Simulation summary

crystal  space group  functional  result
Tl2CaNb2O7  #12  r2SCAN+rVV10  electron occupation of the 2p subshell per oxygen atom 4.9; occupied O 2p band center relative to the valence band maximum -2.81 eV
Sr2SnSe3  #15  r2SCAN+rVV10  electron occupation of the 5s subshell per tin atom 1.9; occupied Sn 5s band center relative to the valence band maximum -5.39 eV; electron occupation of the 5p subshell per tin atom 1.7; electron occupation of the 4p subshell per selenium atom 5.1; occupied Se 4p band center relative to the valence band maximum -2.12 eV
beta-NaFeO2-type LiFeO2  -  r2SCAN+U  electron occupation of the 3d subshell per iron atom 5.7; occupied Fe 3d band center relative to the valence band maximum -4.66 eV; electron occupation of the 2p subshell per oxygen atom 5.2; occupied O 2p band center relative to the valence band maximum -2.13 eV
SrNi4C2  #65  r2SCAN  electron occupation of the 3d subshell per nickel atom 8.7; mean energy of the filled nickel 3d states measured from the Fermi level -2.47 eV; electron occupation of the 2p subshell per carbon atom 3.6; mean energy of the filled carbon 2p states measured from the Fermi level -4.74 eV
Rb2BiF6  #14  r2SCAN  electron occupation of the 4p subshell per rubidium atom 6.0; occupied Rb 4p band center relative to the valence band maximum -8.81 eV; electron occupation of the 6s subshell per bismuth atom 1.5; occupied Bi 6s band center relative to the valence band maximum -8.19 eV; electron occupation of the 6p subshell per bismuth atom 0.9; occupied Bi 6p band center relative to the valence band maximum -4.86 eV
Ca2Cu3Zn4Al  #115  r2SCAN  electron occupation of the 3d subshell per copper atom 9.8; mean energy of the filled copper 3d states measured from the Fermi level -3.12 eV; electron occupation of the 3d subshell per zinc atom 10; mean energy of the filled zinc 3d states measured from the Fermi level -7.46 eV; electron occupation of the 3p subshell per aluminum atom 3.3; mean energy of the filled aluminum 3p states measured from the Fermi level -2.67 eV
La2Pd3Cu2  #63  r2SCAN  electron occupation of the 5d subshell per lanthanum atom 2.1; mean energy of the filled lanthanum 5d states measured from the Fermi level -2.61 eV; electron occupation of the 4f subshell per lanthanum atom 0.2; mean energy of the filled lanthanum 4f states measured from the Fermi level -2.39 eV; electron occupation of the 4d subshell per palladium atom 9.3; mean energy of the filled palladium 4d states measured from the Fermi level -3.17 eV
NbWCo  #70  r2SCAN  electron occupation of the 4d subshell per niobium atom 4.3; mean energy of the filled niobium 4d states measured from the Fermi level -2.43 eV; electron occupation of the 5d subshell per tungsten atom 4.9; mean energy of the filled tungsten 5d states measured from the Fermi level -2.54 eV; electron occupation of the 3d subshell per cobalt atom 7.8; mean energy of the filled cobalt 3d states measured from the Fermi level -2.35 eV
Ba3Sb2O6  C2/m  r2SCAN  electron occupation of the 2p subshell per oxygen atom 5.1; occupied O 2p band center relative to the valence band maximum -3.75 eV
La4RhIrTe2  #10  r2SCAN+rVV10  electron occupation of the 5d subshell per lanthanum atom 2.0; mean energy of the filled lanthanum 5d states measured from the Fermi level -2.63 eV; electron occupation of the 4f subshell per lanthanum atom 0.2; mean energy of the filled lanthanum 4f states measured from the Fermi level -2.14 eV; electron occupation of the 4d subshell per rhodium atom 8.4; mean energy of the filled rhodium 4d states measured from the Fermi level -2.31 eV
Ba3Cu2P4  #12  r2SCAN  electron occupation of the 5p subshell per barium atom 6.0; mean energy of the filled barium 5p states measured from the Fermi level -14.10 eV; electron occupation of the 3d subshell per copper atom 9.7; mean energy of the filled copper 3d states measured from the Fermi level -3.80 eV; electron occupation of the 3p subshell per phosphorus atom 4.2; mean energy of the filled phosphorus 3p states measured from the Fermi level -3.79 eV
C4H7BrINS2  #9  r2SCAN+rVV10  electron occupation of the 2p subshell per carbon atom 2.8; occupied C 2p band center relative to the valence band maximum -5.51 eV; electron occupation of the 1s subshell per hydrogen atom 0.7; occupied H 1s band center relative to the valence band maximum -5.51 eV; electron occupation of the 2p subshell per nitrogen atom 3.0; occupied N 2p band center relative to the valence band maximum -5.46 eV